vitreous Y$_{2}$Si$_{2}$O$_{7}$, one N2 molecule, at one cell's bottleneck, in a ring of 4 Y, 2 Si and 6 O atoms, centred 1.15 Å from the nearest atom of the undisturbed glass, closest contact N to O 2.32 Å
functional: r2SCAN+rVV10
remark: not checked against measurements; a learned potential made the glass; bonds of the glass change; a lower path may be missing
barrier to permeation (highest point of the easiest path through the glass, relative to the free gas): 3.22 eV
barrier to diffusion (highest point of the easiest path through the glass, relative to the lowest site): 2.74 eV
zero-point correction to the barrier to permeation: 0.07 eV

amorphous In-Ga oxide (In:Ga = 1:1), O atom (bonded to 2 In and 1 Ga; 3.04 Å from the defect) at an O vacancy (charge 0; the missing O was bonded to 3 In and 1 Ga; nearest metals Ga at 1.5 Å, In at 2.0 Å, In at 2.4 Å, In at 2.5 Å and Ga at 3.5 Å)
functional: DFT (r2SCAN)
remark: not checked against measurements; a learned potential made the glass; with the core hole its sign may differ
initial-state O 1s binding-energy shift (relative to its element's mean in the defect-free film): -0.20 eV
initial-state O 1s binding-energy shift (relative to the same atom without the defect): -0.15 eV

single Co adatom on Al(111) with 0.25 ML Ag substituted into the top layer
functional: r2SCAN+rVV10
remark: not checked against measurements; a lower site may have been missed; the adatom is metastable, as it's lower once it enters or rearranges the surface; functionals disagree on its spin; the added element's arrangement is assumed
hopping diffusion barrier in the easiest direction: 0.359 eV
barrier for exchange with a surface atom: 0.642 eV

α-Al$_{2}$O$_{3}$ (R$\bar{3}$c, no. 167), W$_{i}$, charge +2, spin 1, about S6 symmetry, nucleus: W with 6 O at 2.08 Å and 2 Al at 2.31 Å, part of the defect and with the most spin
functional: hybrid DFT (HSE06)
net spin on the atom (in its Voronoi cell): 1.445 electrons
net s spin on the atom (in its PAW sphere): 0.057 electrons
net p spin on the atom (in its PAW sphere): 0.003 electrons
net d spin on the atom (in its PAW sphere): 1.397 electrons
net f spin on the atom (in its PAW sphere): 0.001 electrons